{"compound": "GeSi", "space_group": "Pmma", "method": "r2SCAN meta-GGA", "wavenumber of the most intense infrared band [cm-1]": 331, "highest infrared intensity among the vibrational modes [km/mol]": 0.52, "total infrared intensity [km/mol]": 1.19, "wavenumber of the highest-lying longitudinal polar phonon [cm-1]": 371}
{"compound": "Ni3O4", "space_group": "Cmmm", "method": "r2SCAN+U", "rms atomic displacement of nickel per Cartesian direction at 298 K [angstrom]": 0.059, "rms atomic displacement of oxygen per Cartesian direction at 298 K [angstrom]": 0.066}